DFT results

Crystal	Case	Functional	Remark	Result
α-cristobalite SiO2(101) with 4.9 single silanols per nm²	C atom (in C10H16, which has no bond to the surface; bonded to H and 3 C) of reacted Sr(C5Me5)2 (split into C10H15Sr (on O) and C10H16 (with H from the slab, with no bond to the surface)), coverage 0.61 per nm²	PBEsol ΔSCF on r²SCAN+rVV10 geometries	not checked against measurements; other products may be lower	core-level C 1s binding-energy shift (relative to C bonded to 3 C and Sr in gaseous Sr(C5Me5)2) 1.17 eV
pristine ($\bar{1}$11) facet of m-HfO$_2$	C atom (in C11H10Co2O5; bonded to 2 C and 2 Co) of the adsorbed product of the step CCTBA → CO* + C11H10Co2O5* (CCTBA dissociates at its Co-C bond), areal coverage of 0.76 per square nanometer	HSE06 ΔSCF on r²SCAN+rVV10 geometries	not checked against measurements; the product may have lower forms	core-level C 1s binding-energy shift (relative to C bonded to 2 C and 2 Co in gaseous CCTBA) -0.63 eV